1. Mg11RuW12O48 (P2): r2SCAN with spin-orbit coupling electronic band gap E_g at the r²SCAN+SOC level 1.02 eV